Mg2CdZnS4 [I-42m], Ag substituting for Cd, 1 in 5 / DFT (r2SCAN) / net spin moment of the cell: 1 μB / largest spin moment on one atom: 0.223 μB
Cd4Hg2Se3Te3 [P3m1], Au substituting for Hg (next to 1 Se and 3 Te), 1 in 6 / OFR2 (remark: doubtful: the moment doesn't fit the electron count, so bands are partly filled on this k-mesh) / net spin moment of the cell: 0.556 μB / largest spin moment on one atom: 0.075 μB
aluminum arsenide, neutral antisite Al on the As sublattice, calculated in a cell of 32 atoms / DFT-PBEsol (remark: doubtful: the cell isn't fully relaxed) / net spin moment of the cell: 0.889 μB / largest spin moment on one atom: 0.073 μB
trigonal Cd2MgSeTe2 [P3m1], Te-site Sb (site 4 of 4), substitution level 1/12 / DFT (LDA) (remark: doubtful) / net spin moment of the cell: 0.002 μB / largest spin moment on one atom: 0.000 μB
CaPbTi2O6 [P4mm], neutral Ca-on-Ti antisite (site 2 of 2), 40-atom cell / DFT (LDA) (remark: doubtful) / net spin moment of the cell: 0.369 μB / largest spin moment on one atom: 0.057 μB
rhombohedral ordered CdS0.5Te0.5 [R3m], neutral antisite Cd on the Te sublattice (site 2 of 4), calculated in a cell of 48 atoms / r²SCAN+D3(BJ) (remark: doubtful: the moment doesn't fit the electron count, so bands are partly filled on this k-mesh) / net spin moment of the cell: 1.556 μB / largest spin moment on one atom: 0.170 μB
Cu2ZnSiS4 [Pmn21], Fe substituting for Cu, 1 in 8 / DFT (r2SCAN) / net spin moment of the cell: 3 μB / largest spin moment on one atom: 2.644 μB
monoclinic AlAs3BGa [Cm], As-site Sn (site 1 of 3), substitution level 1/18 / DFT (r2SCAN) (remark: doubtful) / net spin moment of the cell: 0.333 μB / largest spin moment on one atom: 0.030 μB
orthorhombic CaCl3In [Cmcm], In-site Hg, substitution level 1/6 / optPBE-vdW / net spin moment of the cell: 1 μB / largest spin moment on one atom: 0.403 μB
spinel nickel germanate, Ni-site Rh, substitution level 1/8 / vdW-DF / net spin moment of the cell: 13 μB / largest spin moment on one atom: 1.565 μB
trigonal ordered Sc0.25In0.25Al0.5N [P3m1], neutral In vacancy, calculated in a cell of 32 atoms / DFT (r2SCAN) / net spin moment of the cell: 3.001 μB
orthorhombic sodium tetrachlorogallate [P2_12_12_1], Na-site Cd, substitution level 1/4 / TM (remark: doubtful) / net spin moment of the cell: 0.500 μB / largest spin moment on one atom: 0.194 μB
rhombohedral MnO3Zr [R3c], neutral antisite Zr on the Mn sublattice, calculated in a cell of 40 atoms / optB88-vdW / net spin moment of the cell: 3 μB / largest spin moment on one atom: 4.402 μB
AlB6N7 [C2], neutral H interstitial, 56-atom cell / DFT (r2SCAN) (remark: doubtful: the cell isn't fully relaxed) / net spin moment of the cell: 1 μB / largest spin moment on one atom: 0.175 μB
Ga5Al3P8 [Cm], neutral P vacancy (site 5 of 8), 32-atom cell / r²SCAN+D3(BJ) (remark: doubtful) / net spin moment of the cell: 0.111 μB / largest spin moment on one atom: 0.022 μB
orthorhombic BrCl2INb [Immm], neutral Cu at an interstitial site, calculated in a cell of 30 atoms / vdW-DF-cx / net spin moment of the cell: 0.908 μB / largest spin moment on one atom: 0.244 μB
hexagonal Cs2F6GaNa, Cs-site Sr (19-fold site), substitution level 1/8 / r²SCAN+D4 / net spin moment of the cell: 1 μB
monoclinic cuprous chromite [C2/m], neutral antisite Cu on the Cr sublattice, calculated in a cell of 32 atoms / optB88-vdW / net spin moment of the cell: 2.997 μB / largest spin moment on one atom: 2.615 μB
Hf2WIrO8 [Cmmm], neutral W-on-Hf antisite, 24-atom cell / r²SCAN+D3(BJ) / net spin moment of the cell: 2 μB / largest spin moment on one atom: 0.904 μB
MgV4S8 [F-43m], Te substituting for S (4-fold site), 1 in 32 / optPBE-vdW (remark: doubtful: the moment doesn't fit the electron count, so bands are partly filled on this k-mesh) / net spin moment of the cell: 23.5 μB / largest spin moment on one atom: 1.508 μB
BaSr3O4 [Pm-3m], P substituting for O (next to 6 Sr), 1 in 16 / AM05 / net spin moment of the cell: 0.998 μB
trigonal CsF6LaPb [P3], neutral F self-interstitial, calculated in a cell of 27 atoms / DFT (r2SCAN) / net spin moment of the cell: 1 μB / largest spin moment on one atom: 0.218 μB
tetragonal BaLi2O4Ti [I-42m], neutral Ti vacancy, calculated in a cell of 32 atoms / PBEsol+SOC / net spin moment of the cell: 3.997 μB / largest spin moment on one atom: 0.594 μB / largest orbital moment on one atom, in size: 0.004 μB
cubic Co7Ir [Fm-3m], neutral Co vacancy (next to 12 Co), calculated in a cell of 32 atoms / hybrid DFT (HSE06) (remark: doubtful) / net spin moment of the cell: 59.31 μB